Li4Ca3Si2N6 (C2/m), neutral V_Ca (12-fold site), 30 atoms per supercell by r²SCAN => total magnetization of the cell 2 Bohr magnetons, largest atomic spin magnetic moment 0.214 Bohr magnetons